Computed values

Task: estimate the PBE result for the (001) surface of ZrTa2C3 (Immm) (4.8 Å film).
Answer: E$_{surf}$ 3.82 J/m2

Q: What does AM05 give for the (111) bcc Fe surface (Im-3m) (film 10.5 angstroms in thickness)?
A: The E$_{surf}$ is 3.48 J/m2.
In experiments on Fe (Im-3m), the mean surface energy is 2.1 J/m² (generally measured just below the melting point).

Q: What does PBEsol give for the (0001) hexagonal SnFe$_3$ surface (P6$_3$/mmc) (film 6.4 angstroms in thickness)?
A: The E$_{surf}$ is 1.68 J/m2.

Task: estimate the PBEsol result for the (101) tetragonal CuO surface (P4$_2$/mmc) (film 7.6 angstroms in thickness).
Answer: E$_{surf}$ 0.77 J/m2

Q: What does r2SCAN+D3(BJ) give for the (10-10) surface of silver subfluoride (Ag2F) (P-3m1) (10.2 Å film) (remark: doubtful: it includes the strain energy of another functional's geometry)?
A: The E$_{surf}$ is 1.00 J/m2.

Q: What does PBEsol give for the (110) surface of HfVB2 (Pmn21) (8.2 Å film)?
A: The E$_{surf}$ is 3.45 J/m2.

Task: estimate the PET-MAD-S 1.6 (machine-learned potential) result for the (100) orthorhombic NbTaCTe surface (Imm2) (film 4.8 angstroms in thickness).
Answer: E$_{surf}$ 1.13 J/m2

Q: What does LDA give for the (110) surface of L10 NiCu (P4/mmm) (7.0 Å film) (remark: doubtful: it includes the strain energy of another functional's geometry)?
A: The E$_{surf}$ is 2.44 J/m2.

Q: What does CHGNet 0.3.0 (machine-learned potential) give for the (111) face-centered cubic Au surface (film 14.1 angstroms in thickness)?
A: The E$_{surf}$ is 0.36 J/m2.
When Au (Fm-3m) is measured, the mean surface energy is 1.35 J/m² (solid-vapor).

Task: estimate the PET-OMat-S (machine-learned potential) result for the (010) surface of NbW2Mo2 (Fmm2) (4.5 Å film).
Answer: E$_{surf}$ 2.73 J/m2

Task: estimate the PBE result for the (010) MnP-type NiGe surface (film 3.5 angstroms in thickness).
Answer: E$_{surf}$ 1.17 J/m2

Q: What does PBEsol give for the (110) 3C-GaP surface (film 15.6 angstroms in thickness)?
A: The E$_{surf}$ is 0.87 J/m2.
As measured, it has a surface energy of 1.9 J/m² (zinc-blende, (110) face).

Q: What does PBEsol give for the (010) orthorhombic Zr$_2$HfCN$_2$ surface (Imm2) (film 9.1 angstroms in thickness)?
A: The E$_{surf}$ is 1.66 J/m2.

Task: estimate the PBEsol result for the (010) orthorhombic VMnP$_2$ surface (Pmn2$_1$) (film 5.3 angstroms in thickness) (remark: doubtful).
Answer: E$_{surf}$ 2.70 J/m2

Q: What does revTPSS give for the (11-20) rhombohedral ordered AlP$_{0.2}$As$_{0.6}$Sb$_{0.2}$ surface (R3m) (film 8.1 angstroms in thickness) (remark: doubtful: it includes the strain energy of another functional's geometry)?
A: The E$_{surf}$ is 0.66 J/m2.

Task: estimate the PBE+D4 result for the (11-20) surface of EuGe2-type CaSi2 (P-3m1) (7.8 Å film) (remark: doubtful: it includes the strain energy of another functional's geometry).
Answer: E$_{surf}$ 0.91 J/m2

Task: estimate the PBEsol result for the (110) surface of V2CN (P4/mmm) (6.2 Å film) (remark: doubtful: it includes the strain energy of another functional's geometry).
Answer: E$_{surf}$ 1.52 J/m2

Task: estimate the r2SCAN result for the (010) orthorhombic TiRuO$_4$ surface (Cmmm) (film 13.3 angstroms in thickness) (remark: doubtful: it includes the strain energy of another functional's geometry).
Answer: E$_{surf}$ 0.68 J/m2

Q: What does PET-OMAD-S+D3(BJ) (machine-learned potential) give for the (010) monoclinic ordered GaAs$_{0.8}$Sb$_{0.2}$ surface (Cm) (film 8.2 angstroms in thickness)?
A: The E$_{surf}$ is 0.87 J/m2.

Q: What does r2SCAN give for the (100) orthorhombic RuB$_2$ surface (Pmmn) (film 4.3 angstroms in thickness)?
A: The E$_{surf}$ is 2.88 J/m2.

Task: estimate the LDA result for the (100) orthorhombic ordered LiBiSe$_{1.5}$S$_{0.5}$ surface (Imm2) (film 11.2 angstroms in thickness).
Answer: E$_{surf}$ 0.31 J/m2

Q: What does PBEsol give for the (11-20) rhombohedral AgHF$_2$ surface (R-3m) (film 5.5 angstroms in thickness)?
A: The E$_{surf}$ is 0.20 J/m2.

Q: What does PBE give for the (010) orthorhombic VTa$_2$C$_3$ surface (Immm) (film 8.7 angstroms in thickness) (remark: doubtful: it includes the strain energy of another functional's geometry)?
A: The E$_{surf}$ is 1.34 J/m2.

Task: estimate the vdW-DF result for the (100) tetragonal Cu$_2$SrSb$_2$ surface (P4/nmm) (film 9.2 angstroms in thickness).
Answer: E$_{surf}$ 0.66 J/m2